Formula & Symmetry & System & Method & Result \\
\hline
monoclinic HfO$_{2}$ & P2$_{1}$/c & Ca–C defect pair (Ca$_{Hf}$–C$_{O}$), charge -1, spin 1/2, on the O site with 3 Hf at a mean 2.08 Å, about C1 symmetry, nucleus: O with 4 Hf at 2.11 to 2.23 Å, 2.69 Å from the atom with the most spin & DD-PBE0 on HSE06 geometries & isotropic hyperfine parameter a for ¹⁷O -5.88 MHz; ¹⁷O dipolar hyperfine coupling T (A∥ = a$_{iso}$ + 2T) -1.96 MHz; electric quadrupole interaction constant eQV_zz/h of O-17 -0.90 MHz; N↑ − N↓ in the atom's Voronoi cell 0.013 electrons \\
corundum (Al$_{2}$O$_{3}$) & - & Zn–Hf defect pair (Zn$_{Al}$–Hf$_{Al}$), charge -1, spin 1/2, about C1 symmetry, nucleus: O with 3 Al at 1.82 to 1.94 Å and 1 Hf at 2.08 Å, 2.08 Å from the atom with the most spin & HSE06 & isotropic hyperfine parameter a for ¹⁷O 2.84 MHz; ¹⁷O dipolar hyperfine coupling T (A∥ = a$_{iso}$ + 2T) -5.48 MHz; electric quadrupole interaction constant eQV_zz/h of O-17 -2.63 MHz; nuclear quadrupole coupling asymmetry η 0.89; N↑ − N↓ in the atom's Voronoi cell 0.069 electrons; l = 1 component of the spin population in the atom's PAW sphere 0.012 electrons \\
rock-salt MgO & - & Li–B defect pair (Li$_{Mg}$–B$_{Mg}$), charge -1, spin 1/2, about Cs symmetry, nucleus: O with 6 Mg at 2.04 to 2.12 Å, 4.16 Å from the atom with the most spin, mean of 2 alike & HSE06 & isotropic hyperfine parameter a for ¹⁷O -6.02 MHz; ¹⁷O dipolar hyperfine coupling T (A∥ = a$_{iso}$ + 2T) -0.33 MHz; electric quadrupole interaction constant eQV_zz/h of O-17 -0.23 MHz; nuclear quadrupole coupling asymmetry η 0.13; N↑ − N↓ in the atom's Voronoi cell 0.003 electrons; integrated s spin density inside the atomic PAW sphere 0.001 electrons \\
monoclinic ZrO$_{2}$ & P2$_{1}$/c & Ni at the Zr position (Ni$_{Zr}$), charge -1, spin 1/2, about C1 symmetry, nucleus: O with 3 Zr at 2.10 to 2.21 Å and 1 Ni at 2.17 Å, 2.17 Å from the atom with the most spin & PBEsol on HSE06 geometries & isotropic hyperfine parameter a for ¹⁷O -47.0 MHz; ¹⁷O dipolar hyperfine coupling T (A∥ = a$_{iso}$ + 2T) -13.0 MHz; electric quadrupole interaction constant eQV_zz/h of O-17 -2.16 MHz; N↑ − N↓ in the atom's Voronoi cell 0.084 electrons \\